{"formula": "isolated Bi adatom at the A step of stepped Ag(111) (square microfacet)", "xc": "transition-state theory on r²SCAN+rVV10", "remark": "this method missed its lab check on barriers; the prefactor is assumed, and may be tenfold off; only a scale, as the barrier is under 3 kT", "exchange rate per path for step descent at 100 °C [s⁻¹]": 6.7e+10, "exchange rate per path for step descent at 250 °C [s⁻¹]": 1.6e+11, "exchange rate per path for step descent at 400 °C [s⁻¹]": 2.5e+11}